First-principles data

Crystal & Symmetry & System & Functional & Result & lab value \\
\hline
NiV$_{2}$S$_{4}$ & #12 & shear strain of +2.25% between the [100] and [010] directions & PBE & DOS within ~0.2 eV of E$_{F}$ 0.784 states/eV per atom; E(ε) − E(0) 0.965 meV per atom; τ$_{shear}$ 0.929 GPa & - \\
K$_{2}$Sn$_{2}$PSb & #156 & - & PET-MAD-S 1.6 (machine-learned potential) & bulk modulus K 28 GPa & - \\
bismuth monotelluride & #225 & - & LDA & DOS within ~0.2 eV of E$_{F}$ 0.758 states/eV per atom & - \\
ferroelectric LiNbO3 & R3c & +1.2% uniaxial strain along [0001] & HSE06@PBE & theoretical VBM–CBM gap 5.45 eV & unstrained LiNbO3 (trigonal, R3c): band gap = 4.0 eV \\